Computed values

Within HSE06, Be2Si2PSb3 [C2] (on the lattice of Be2Si2PAs3) is found to have a theoretical E<sub>g</sub>^dir of 0.801 eV. Within r²SCAN, WMo<sub>3</sub>C<sub>4</sub> [Pmm2] is found to have a resistivity ρ at 300 K of 10 μΩ cm. CsAcSe2 [P63/mmc] was studied in HSE06, where its theoretical E<sub>g</sub>^dir equals 3.462 eV. Within rVV10, Sn<sub>3</sub>SSe<sub>5</sub> [P3m1] is found to have a unit-cell edge length a of 3.902 Å, a c-axis lattice parameter of 18.05 Å, a mass per unit volume of 5.465 g/cm³ and an average distance from each atom to its closest neighbor of 2.753 Å. Within MS2, Ti<sub>4</sub>GaSiN<sub>2</sub> [P-6m2] is found to have a near-Fermi-level density of states (DOS, window half-width ≈ 0.2 eV) of 0.456 states/eV per atom. Within HSE06, TaNb<sub>4</sub>Mo [Cmmm] (-1% strain applied along the [100] axis) is found to have a near-Fermi-level density of states (DOS, window half-width ≈ 0.2 eV) of 0.955 states/eV per atom, an elastic strain energy of 1.166 meV per atom and an axial stress under uniaxial loading (tensile positive) of -2.133 GPa. orthorhombic silver aluminate (+4.5% strain applied along the [001] axis) was studied in GW (G₀W₀@PBEsol), where its theoretical E<sub>g</sub>^dir equals 2.356 eV. Within PBEsol, Cd<sub>2</sub>Zn<sub>2</sub>SeTe<sub>3</sub> [P-4m2] is found to have a second-order elastic constant C<sub>13</sub> of 40.87 GPa, a second-order elastic constant C<sub>33</sub> of 63.13 GPa, a second-order elastic constant C<sub>44</sub> of 23.35 GPa, a Poisson's ratio from the Hill-averaged bulk and shear moduli of 0.335, a polycrystalline longitudinal sound velocity of 3.534 km/s and a S-wave velocity of the polycrystalline material of 1.760 km/s.